At the HSE06 hybrid DFT level, Ti2Al (Cmcm) shows a calculated bandgap energy of 0.00 eV.
At the r2SCAN meta-GGA level, MgTe3Zn2 (#44) shows a V/N of 30.2 Å^3/atom.
At the r2SCAN meta-GGA level, CoPtZrSi2 (F222) shows a V/N of 14.6 Å^3/atom.
At the r2SCAN meta-GGA level, β-berlinite (AlO4P) shows a CBM effective mass of 0.54 m_0.